{"formula": "amorphous InGaZnO4", "case": "O atom (bonded to 2 In and 1 Ga at 1.85 to 2.08 Å), defect-free, quenched sample 8", "xc": "HSE06 on r2SCAN geometries", "remark": "such values missed their lab check; a learned potential made the glass", "¹⁷O C_Q [MHz]": 4.78}
{"formula": "P42/nmc-phase ZrO2 whose cation sites are 6.25% Gd and whose O sites are 1.56% vacant, the vacancies compensating the dopant", "case": "clamped to the polar phase's (001) plane at -2% biaxial strain, in its own lowest orientation, one quasi-random Zr30Gd2O63 cell", "xc": "LDA", "remark": "the same calculation in r2SCAN+rVV10 missed its lab check", "mean static dielectric constant at fixed strain": 32.5, "clamped out-of-plane static dielectric constant with the c axis lying in the film plane": 36.4, "lowest principal low-frequency permittivity at constant strain, electronic plus ionic": 23.9, "intermediate principal value of the clamped static dielectric tensor": 35.1, "largest principal low-frequency dielectric constant, clamped (fixed strain)": 38.5}
{"formula": "bare TiN(100)", "case": "C atom (bonded to H and 2 C, and to Ti of the surface; C-C 1.48 Å, C-surface Ti 2.26 Å) of intact adsorbed pyridine, coverage 0.86 per nm²", "xc": "PBEsol ΔSCF on r2SCAN+rVV10 geometries", "remark": "not checked against measurements", "core-level C 1s binding-energy shift (relative to C bonded to H and 2 C in gaseous pyridine, 1.39 and 1.39 Å from its heavy neighbours, after adding the adsorbate-free surface's work function) [eV]": -4.26}
{"formula": "an adlayer of Cp on Al/Ni-terminated NiAl(110)", "case": "1.64 nm² cell", "xc": "RPBE//rev-vdW-DF2", "remark": "not checked against measurements; lies above a mixture of thinner and denser layers in rev-vdW-DF2", "ΔEf per adsorbate at 3.7 nm^-2 vs. CH4(g) and H2(g), mean [eV]": 7.49}
{"formula": "β-Ga2O3", "sg": "C2/m", "case": "C on O's site next to interstitial H, charge +1, on the O site with 3 Ga at 1.84 to 1.94 Å, atom: O with 1 H at 1.05 Å, 3 Ga at 1.91 to 2.13 Å and 1 O at 2.48 Å, 1.0 Å from the defect", "xc": "PBEsol ΔSCF on r2SCAN geometries", "remark": "such values missed their lab check", "ΔEB(O 1s) relative to the same site in the perfect lattice [eV]": 1.69, "O 1s XPS chemical shift vs. the mean of all oxygen sites in the defect-free crystal [eV]": 1.80}
{"formula": "gaseous Zn(OAc)2", "case": "name: bis(acetato)zinc", "xc": "ωB97M-V//ωB97X-D3(BJ)", "O 2p component of the MO emptied upon vertical ionization [%]": 91, "Zn 3d component of the MO emptied upon vertical ionization [%]": 5, "root-mean-square orbital radius r_rms of the electron removed by vertical ionization [angstrom]": 1.5}
{"formula": "amorphous Al2O3 with 7.2 OH/nm²", "case": "reaction [CHO2]* + MoO2Cl2 → Cl* + [CHO2]MoO2Cl* at a full inhibitor layer of HCOOH (bound by HCOOH + OH* → CHO2* + H2O; 4.5 per nm²), 1.11 nm² cell", "xc": "r2SCAN+rVV10", "remark": "not checked against measurements; an unconfirmed saddle; one patch of a glass that a learned potential made; the slab has a lower form", "apparent activation energy relative to the separated reactants [eV]": 0.34, "ΔE‡ (from the adsorbed state) [eV]": 1.35}
{"formula": "amorphous In-Ga-Zn-O (In:Ga:Zn = 3:1:2)", "case": "hydroxyl's H at interstitial H (charge +1)", "xc": "HSE06 on r2SCAN geometries", "remark": "such values missed their lab check, which had only other elements; a learned potential made the glass; some sites aren't minima in HSE06; some sites include a lasting rearrangement of the glass", "size of the quadrupole coupling C_Q of ²H (mean over the 5 sites where its O is bonded to 3 In) [MHz]": 0.249}
{"formula": "aqueous cleavage of the Si-Si bond of Si(SiH3)(PH2)(OH)-SiH3 (a cluster model of silicon with phosphorus) by F⁻", "case": "3 further explicit waters, etchant at 1 mol/L, associative path", "xc": "PBE0-D3(BJ)/SMD//B3LYP-D4", "remark": "this method missed its lab check", "product-complex free energy at 25 °C, referenced to the free reactants [kJ/mol]": -42.3}
{"formula": "Y/Ta co-doped tetragonal HfO2 (P42/nmc) with 6.25% Y and 6.25% Ta on the cation sites", "case": "clamped to the polar phase's (001) plane at 0% biaxial strain, in its own lowest orientation, one quasi-random Hf28Y2Ta2O64 cell", "xc": "r2SCAN", "remark": "not checked against measurements; the tetragonal cell is distorted, and is tetragonal only on average", "mean high-frequency relative permittivity": 4.69}
{"formula": "an isolated pair of neutral Ti and Sn atoms", "case": "lowest electronic state found, positive if the Sn end is positive", "xc": "scalar-relativistic r2SCAN", "permanent dipole moment (PDM) at R = 1.2 Å [D]": -6.01, "permanent dipole moment (PDM) at R = 1.3 Å [D]": -5.58, "permanent dipole moment (PDM) at R = 1.4 Å [D]": -2.82, "permanent dipole moment (PDM) at R = 1.5 Å [D]": -2.69, "permanent dipole moment (PDM) at R = 1.6 Å [D]": -2.36, "permanent dipole moment (PDM) at R = 1.8 Å [D]": -1.90}
{"formula": "Cl_O in amorphous In-Ga-Zn-O (In:Ga:Zn = 2:3:1)", "case": "at an O site originally bonded to Ga at 1.86 Å, Zn at 2.05 Å, In at 2.10 Å, In at 2.30 Å, Fermi level at the conduction band minimum, against ½Cl2 and ½O2", "xc": "DD-PBE0", "remark": "a learned potential made the glass; not checked against measurements; one site in one model; the ion has left its site, so it's more like an interstitial near a neutral vacancy", "E^f (q = -1) [eV]": 2.92}
{"formula": "gaseous bis(cyclopentadienyl)dimethylhafnium (HfCp2Me2)", "case": "C atom (bonded to H, 2 C and Hf; one of 10 alike), isolated molecule", "xc": "PBEsol ΔSCF on r2SCAN+rVV10 geometries", "remark": "its lab check passed, but lacked some of these elements", "vacuum-referenced C 1s core-level binding energy calibrated against one experimental peak [eV]": 290.25, "C 1s core-level shift with respect to C bound to 4 H atoms in gaseous CH4 [eV]": -0.59}
{"formula": "an isolated pair of neutral Cr and Hg atoms", "case": "lowest electronic state found, relative to the separate atoms", "xc": "scalar-relativistic LDA", "remark": "not checked against measurements", "pair potential V(r) at r = 0.3 Å [eV]": 10578.6, "pair potential V(r) at r = 0.35 Å [eV]": 7035.5, "pair potential V(r) at r = 0.4 Å [eV]": 4790.1, "pair potential V(r) at r = 0.45 Å [eV]": 3370.3, "pair potential V(r) at r = 0.5 Å [eV]": 2440.5, "pair potential V(r) at r = 0.6 Å [eV]": 1338.1}
{"formula": "glassy Zr2Al2O7", "case": "one H2O molecule", "xc": "r2SCAN+rVV10", "remark": "not checked against measurements; a learned potential made the glass; for the intact gas, which may also react with the glass", "energy of solution at the energetically preferred site (w.r.t. the free gas, negative means bound, median of 5 model cells) [eV]": -0.69, "energy of solution from the free gas into the most stable site, zero-point energy included (negative if bound, median of 5 simulation cells) [eV]": -0.56}
{"formula": "gas-phase ion-pair formation e⁻ + GaMe2(NH2) → GaMe(NH2)⁺ + CH3⁻ + e⁻", "xc": "PBE0-D3(BJ)//ωB97X-D3(BJ)", "remark": "not checked against measurements", "0 K thermochemical threshold energy [eV]": 9.52}
{"formula": "gas-phase reaction BCl2(NC4H8) → BCl2 + NC4H8", "case": "NC4H8: pyrrolidino", "xc": "a collision-limit estimate on r2SCAN-D4//PBE0-D3(BJ)", "remark": "not checked against measurements", "log₁₀ of the upper-bound high-pressure-limit rate coefficient in s⁻¹ at 200 °C": -33.5, "log₁₀ of the upper-bound high-pressure-limit rate coefficient in s⁻¹ at 300 °C": -24.2, "log₁₀ of the upper-bound high-pressure-limit rate coefficient in s⁻¹ at 400 °C": -17.7}
{"formula": "bare Cu(111) vs. methylated a-SiO2 as a SiOCH model (2.8 nm⁻² Si-CH3, 1.4 nm⁻² OH)", "case": "initial uptake of HfCl4 with no inhibitor, precursor at 10 Pa", "xc": "transition-state theory on optB88-vdW//r2SCAN+rVV10 (no better than guessing on published processes)", "remark": "r2SCAN+rVV10 missed its lab check on sticking probabilities; first steps on ideal surfaces, not a film's selectivity; one patch of a glass that a learned potential made; the limits are for a further step that takes 1 s or no time; the slab may have a lower form; this approach missed its lab check on selectivity", "lower bound on the uptake rate on Cu(111) relative to that on SiOCH at 150 °C, as log10": -8.0, "lower bound on the uptake rate on Cu(111) relative to that on SiOCH at 250 °C, as log10": -9.0, "lower bound on the uptake rate on Cu(111) relative to that on SiOCH at 350 °C, as log10": -9.5, "upper limit of log10 of the uptake rate on Cu(111) over that on SiOCH at 150 °C": 0.1, "upper limit of log10 of the uptake rate on Cu(111) over that on SiOCH at 250 °C": 0.5, "upper limit of log10 of the uptake rate on Cu(111) over that on SiOCH at 350 °C": 1.0}
{"formula": "a free-standing (010) film of 6 cation layers cut from polar orthorhombic (Pmn21) HfO2", "case": "indexed on a 3.4 × 5.1 × 3.8 Å cell, bare", "xc": "r2SCAN+rVV10", "remark": "the same calculation in HSE06 missed its lab check; the k-mesh can miss a band edge", "ionization energy from the bulk VBM averaged over both surfaces [eV]": 8.47}
{"formula": "hydrogenated a-SiCN containing 21 atom % H (Si46N32C26H28 supercell)", "case": "one CH4 molecule, at one cell's lowest site, centred 2.16 Å from the nearest atom of the undisturbed glass, closest contact H to H 1.79 Å, at rest", "xc": "r2SCAN+rVV10", "remark": "the glass is a bond-switching model; for the intact gas, which may also react with the glass", "7th highest harmonic frequency of the guest (host atoms fixed) [cm-1]": 1350, "8th highest harmonic frequency of the guest (host atoms fixed) [cm-1]": 1330, "9th highest harmonic frequency of the guest (host atoms fixed) [cm-1]": 1300, "10th highest harmonic frequency of the guest (host atoms fixed) [cm-1]": 420, "11th highest harmonic frequency of the guest (host atoms fixed) [cm-1]": 410, "12th highest harmonic frequency of the guest (host atoms fixed) [cm-1]": 280}
{"formula": "gas-phase dissociative electron attachment e⁻ + SbCl2(SMe) → SbCl(SMe)⁻ + Cl", "xc": "B2GP-PLYP-D3(BJ)//ωB97X-D3(BJ)", "remark": "not checked against measurements", "0 K thermochemical threshold energy [eV]": 1.53}
{"formula": "formation of cyclo[C(CH2CH3)CH2CH2CH2CH]* and H* from cyclo[C(CH2CH3)CH2CH2CH2CH2]* on the Rh(211) facet", "xc": "optB88-vdW//rev-vdW-DF2", "remark": "not checked against measurements", "ΔE of reaction with adsorbates at infinite separation [eV]": -0.68}
{"formula": "gas-phase fragmentation of BOF⁺ to O⁺ and neutral BF", "xc": "ωB97M-V//ωB97X-D3(BJ)", "remark": "not checked against measurements; unsure, as CCSD(T) disagrees", "reaction energy for dissociation at 0 K [eV]": 8.23}
{"formula": "one Pb atom on free-standing graphene with a four-atom vacancy (one C plus its three nearest neighbours removed) whose 6 rim atoms each carry one H", "xc": "HSE06+rVV10 on r2SCAN+rVV10 geometries", "remark": "the same calculation in r2SCAN+rVV10 missed its lab check", "binding energy at the most stable site, relative to the free atom (positive = bound) [eV]": 1.47, "saddle-point energy for passing through, measured from the free-atom limit [eV]": 0.28, "ΔE_min (ref. adatom on pristine sheet) [eV]": -1.01, "relative energy of the pass-through transition state (zero: adatom on pristine sheet) [eV]": 0.74}